{"compound": "trigonal Sr₃ZrNb₂O₉", "space_group": "P3̄m1", "method": "GGA-PBE", "electronic DOS in a window of about ±0.4 eV centered on the Fermi energy [states/eV per atom]": 0.232}
{"compound": "orthorhombic Nb₄C₃N", "space_group": "Fmm2", "system": "neutral N-on-C antisite (site 1 of 2), 24-atom cell", "method": "SCAN", "electronic DOS in a window of about ±0.4 eV centered on the Fermi energy [states/eV per atom]": 0.588}
{"compound": "cubic MnFeNi₆", "space_group": "Fm3̄m", "system": "Ni-site Pd, 1 in 24", "method": "GGA-PBEsol", "electronic DOS in a window of about ±0.4 eV centered on the Fermi energy [states/eV per atom]": 0.856, "electron spin polarization in an energy window around E_F [%]": -23.54, "total spin magnetic moment of the cell [Bohr magnetons]": 39.22, "largest local magnetic moment (spin contribution) [Bohr magnetons]": 3.120}
{"compound": "trigonal SnGeSi", "space_group": "P3m1", "system": "neutral vacancy on the Ge sublattice (next to 1 Ge and 3 Sn), 24-atom cell", "method": "GGA-PBE", "electronic DOS in a window of about ±0.4 eV centered on the Fermi energy [states/eV per atom]": 0.247}
{"compound": "trigonal TaWC", "space_group": "P3m1", "system": "C-site B, 1 in 9", "method": "SCAN", "electronic DOS in a window of about ±0.4 eV centered on the Fermi energy [states/eV per atom]": 0.335}
{"compound": "NbSi2", "space_group": "P3212", "system": "neutral Si-on-Nb antisite, 27-atom cell", "method": "LAK", "electronic DOS in a window of about ±0.4 eV centered on the Fermi energy [states/eV per atom]": 0.287}
{"compound": "trigonal TaSiC₂", "space_group": "P3m1", "system": "Ta-site vanadium (site 1 of 3), 11.1% V", "method": "r²SCAN", "electronic DOS in a window of about ±0.4 eV centered on the Fermi energy [states/eV per atom]": 0.275}
{"compound": "trigonal CaZn₂Sb₂", "space_group": "P3̄m1", "system": "Sb-site As, 1 in 12", "method": "GGA-PBEsol", "electronic DOS in a window of about ±0.4 eV centered on the Fermi energy [states/eV per atom]": 0.066}
{"compound": "tetragonal Ta₄Zn₅", "space_group": "I4/mmm", "method": "WC", "electronic DOS in a window of about ±0.4 eV centered on the Fermi energy [states/eV per atom]": 0.500}
{"compound": "monoclinic TaVZr₂C₂N₂", "space_group": "Pm", "method": "GGA-PBE", "electronic DOS in a window of about ±0.4 eV centered on the Fermi energy [states/eV per atom]": 0.622, "electron spin polarization in an energy window around E_F [%]": 3.38, "largest local magnetic moment (spin contribution) [Bohr magnetons]": 0.354}
{"compound": "AgSn2", "space_group": "Fm-3m", "system": "In substituting for Sn, 1 in 16", "method": "GGA-PBEsol", "remark": "doubtful", "electronic DOS in a window of about ±0.4 eV centered on the Fermi energy [states/eV per atom]": 0.475}
{"compound": "monoclinic Mn₃PdTe₄", "space_group": "C2/m", "system": "Mn-site Ni (next to 2 Mn and 6 Te), 1 in 12", "method": "GGA-PBE", "electronic DOS in a window of about ±0.4 eV centered on the Fermi energy [states/eV per atom]": 0.537, "electron spin polarization in an energy window around E_F [%]": 12.24, "total spin magnetic moment of the cell [Bohr magnetons]": 17.81, "largest local magnetic moment (spin contribution) [Bohr magnetons]": 3.880}
{"compound": "orthorhombic BaAl₂Si₂", "space_group": "Pnma", "method": "GGA-PBE", "electronic DOS in a window of about ±0.4 eV centered on the Fermi energy [states/eV per atom]": 0.135}
{"compound": "B20 NiSi", "space_group": "P213", "system": "neutral N interstitial, 32-atom cell", "method": "GGA-PBE", "electronic DOS in a window of about ±0.4 eV centered on the Fermi energy [states/eV per atom]": 0.340}
{"compound": "orthorhombic W₄Ge₃Si₅", "space_group": "Amm2", "system": "W-site Mo (next to 2 Ge and 8 Si), 25% Mo", "method": "GGA-PBEsol", "electronic DOS in a window of about ±0.4 eV centered on the Fermi energy [states/eV per atom]": 0.170}
{"compound": "tetragonal CaPd₂Ge₂", "space_group": "I4/mmm", "system": "Ge-site Sn, 1 in 10", "method": "r²SCAN", "electronic DOS in a window of about ±0.4 eV centered on the Fermi energy [states/eV per atom]": 0.463}